Computed values

Calculations on Zn+Si co-substituted AlN in the zinc blende structure (cation site fractions: Zn 25%, Si 25%) (stress-free, one quasi-random Al24Zn12Si12N48 cell) with r2SCAN+rVV10 (remark: not checked against measurements) yield a lattice constant a of 4.361 Å.

With LDA, we obtain for Be/O co-substituted B1-AlN (Be on 8.33% of cation sites, O on 8.33% of anion sites) (stress-free, one quasi-random Al44Be4N44O4 cell) (remark: not checked against measurements) a lattice constant a of 3.995 Å.